Simulation summary

Within r²SCAN+rVV10, an atomically thin sheet of tetragonal NbSeTi (P4/nmm) (1 layer) is found to have a ΔEf of -0.82 eV per atom.
Within r²SCAN, Na3Ba2CaSb2Bi (Amm2) is found to have a ΔEf of -0.99 eV per atom.
Within BEEF-vdW, monoclinic Ag2Pt (P2/m) (remark: doubtful: it includes the strain energy of another functional's geometry) is found to have a ΔEf of 0.01 eV per atom.
Within PBEsol, cubic In2O4Sr (Fd-3m) is found to have a ΔEf of -2.00 eV per atom.
Within MACE-MPA-0 (machine-learned potential), tetragonal PdRuTi4 (P4/mmm) is found to have a ΔEf of -0.49 eV per atom.
tetragonal Cd4Se5Sn (I4/mmm) was studied in PET-OMat-S (machine-learned potential), where its ΔEf equals -0.47 eV per atom.
cubic Ge2Pt (Fm-3m) was studied in r²SCAN+SOC, where its ΔEf equals -0.26 eV per atom.
Within PBEsol, Ag2CuSbTe4 (I-42m) is found to have a ΔEf of 0.03 eV per atom.
Within HSE06, Mo8CP3 (P422) is found to have a ΔEf of -0.15 eV per atom.
monoclinic Ba6PtS5 (C2/m) was studied in rev-vdW-DF2 (remark: doubtful: it includes the strain energy of another functional's geometry), where its ΔEf equals -2.02 eV per atom.
Within SevenNet-0 (machine-learned potential), Ti2Co3Ge (P63/mmc) is found to have a ΔEf of -0.52 eV per atom.
rhombohedral Al3As5Ga3P (R3) was studied in r²SCAN, where its ΔEf equals -0.54 eV per atom.
tetragonal B4BaPt4 (I4/m) was studied in HSE06 (remark: doubtful: it includes the strain energy of another functional's geometry), where its ΔEf equals -0.46 eV per atom.
orthorhombic In3Li2NaNb3Rh3 (Imm2) was studied in r²SCAN+SOC, where its ΔEf equals -0.32 eV per atom.
V2AuS4 (Imm2) was studied in PBEsol, where its ΔEf equals -0.85 eV per atom.
Within PBEsol, orthorhombic Au8MoW3 (Imm2) is found to have a ΔEf of 0.35 eV per atom.
Within PBEsol, monoclinic Cd4Te5Zn (Cm) is found to have a ΔEf of -0.38 eV per atom.
orthorhombic La3Pt4Zn4 (Immm) was studied in PET-OMAD-S (machine-learned potential), where its ΔEf equals -0.86 eV per atom.
Within SOGGA, hexagonal Sc5Te3 (P63/mcm) is found to have a ΔEf of -0.94 eV per atom.
Within HSE06, monoclinic O2Pb (C2/m) (remark: doubtful: it includes the strain energy of another functional's geometry) is found to have a ΔEf of -0.70 eV per atom. Measurements on O2Pb (tetragonal, P42/mnm) find a formation enthalpy of -0.9584 eV/atom (298 K).
Within r²SCAN, TiNb2Cu12 (I4/m) is found to have a ΔEf of 0.05 eV per atom.
Within rev-vdW-DF2, Si3CGe2 (P3m1) (remark: doubtful: it includes the strain energy of another functional's geometry) is found to have a ΔEf of 0.33 eV per atom.
Ba4PtAg2 (C2/m) was studied in r²SCAN, where its ΔEf equals -0.44 eV per atom.
An atomically thin sheet of monoclinic Se6TeTi2 (C2/m) (1 layer) was studied in MS-B86bl (remark: doubtful: it includes the strain energy of another functional's geometry), where its ΔEf equals -0.74 eV per atom.
Within r²SCAN, hexagonal Mo3NiRu2 (P-6m2) is found to have a ΔEf of 0.13 eV per atom.
orthorhombic CdHg3Se5Zn (Imm2) was studied in PBEsol, where its ΔEf equals -0.36 eV per atom.
Within LDA, monoclinic Hf2Se6Ta (C2/m) (remark: doubtful: it includes the strain energy of another functional's geometry) is found to have a ΔEf of -1.11 eV per atom.
tetragonal CuMg4Ni (P4/mcc) was studied in r²SCAN, where its ΔEf equals -0.10 eV per atom.
Within BEEF-vdW, monoclinic N5OZr6 (C2/m) (remark: doubtful: it includes the strain energy of another functional's geometry) is found to have a ΔEf of -1.82 eV per atom.
Al2B6P2Sb5As (Cm) was studied in r²SCAN, where its ΔEf equals 0.26 eV per atom.
Within rVV10, an atomically thin sheet of tetragonal Bi2BrIO2 (P4mm) (1 layer) is found to have a ΔEf of -1.25 eV per atom.
Within r²SCAN, monoclinic GeLa8Si7 (Cm) is found to have a ΔEf of -0.81 eV per atom.